HSE06@PBE gives monoclinic Sn3GeSi2N8 in Pm (uniaxial strain ∥ [001]: +2%, transverse dimensions constant) a theoretical E_g^dir of 2.133 eV.

HSE predicts that 15R-SiC in R3m (+1% biaxial strain in the (0001) plane) has a theoretical E_g^dir of 4.284 eV. In the lab, unstrained SiC (3C, F-43m) shows a smallest direct gap of 6.0 eV (298 K).

GGA-PBE gives trigonal GeBiSb3Te7 in P3m1 (biaxially strained by +1.5% in the (0001) plane) (remark: doubtful: the gap is so narrow that the bands may be crossed or inverted) a theoretical E_g^dir of 0.119 eV.

DFT-LDA gives tetragonal Zn2SSe in P-4m2 a theoretical E_g^dir of 1.603 eV.